{"formula": "Y2Hf3Zn2", "sg": "R3m", "xc": "r²SCAN", "reflectance at 450 nm [%]": 54, "reflectance at 550 nm [%]": 54, "reflectance at 633 nm [%]": 55, "reflectance at 650 nm [%]": 56}
{"formula": "In2Ni4YLa", "sg": "Pmm2", "xc": "r²SCAN", "reflectance at 450 nm [%]": 53, "reflectance at 550 nm [%]": 55, "reflectance at 633 nm [%]": 54, "reflectance at 650 nm [%]": 55}
{"formula": "La3Pt8Au", "sg": "R3m", "xc": "r²SCAN", "reflectance at 450 nm [%]": 55, "reflectance at 550 nm [%]": 52, "reflectance at 633 nm [%]": 52, "reflectance at 650 nm [%]": 53}
{"formula": "IrMo3Nb4", "sg": "Pmmm", "xc": "r²SCAN", "reflectance at 450 nm [%]": 56, "reflectance at 550 nm [%]": 64, "reflectance at 633 nm [%]": 68, "reflectance at 650 nm [%]": 69}
{"formula": "Bi2Co2Hf7", "sg": "Imm2", "xc": "r²SCAN", "reflectance at 450 nm [%]": 49, "reflectance at 550 nm [%]": 47, "reflectance at 633 nm [%]": 49, "reflectance at 650 nm [%]": 50}
{"formula": "Zn6Cu5Pt", "sg": "Immm", "xc": "r²SCAN", "reflectance at 450 nm [%]": 44, "reflectance at 550 nm [%]": 76, "reflectance at 633 nm [%]": 90, "reflectance at 650 nm [%]": 90}
{"formula": "MnN", "sg": "P6_3/mmc", "xc": "r²SCAN", "reflectance at 450 nm [%]": 41, "reflectance at 550 nm [%]": 43, "reflectance at 633 nm [%]": 45, "reflectance at 650 nm [%]": 45}
{"formula": "RuNdAsO", "sg": "P4/nmm", "xc": "r²SCAN", "reflectance at 450 nm [%]": 37, "reflectance at 550 nm [%]": 45, "reflectance at 633 nm [%]": 45, "reflectance at 650 nm [%]": 44}
{"formula": "Heusler InAg2Tb", "xc": "r²SCAN", "reflectance at 450 nm [%]": 49, "reflectance at 550 nm [%]": 60, "reflectance at 633 nm [%]": 54, "reflectance at 650 nm [%]": 54}
{"formula": "Ca2Ni4AlSi3", "sg": "P-4m2", "xc": "r²SCAN", "reflectance at 450 nm [%]": 52, "reflectance at 550 nm [%]": 53, "reflectance at 633 nm [%]": 58, "reflectance at 650 nm [%]": 59}
{"formula": "Ru2Tb3Ge3", "sg": "Cmcm", "xc": "r²SCAN", "reflectance at 450 nm [%]": 43, "reflectance at 550 nm [%]": 43, "reflectance at 633 nm [%]": 44, "reflectance at 650 nm [%]": 45}
{"formula": "ZnCo4Hf3", "sg": "R-3m", "xc": "r²SCAN", "reflectance at 450 nm [%]": 49, "reflectance at 550 nm [%]": 48, "reflectance at 633 nm [%]": 47, "reflectance at 650 nm [%]": 48}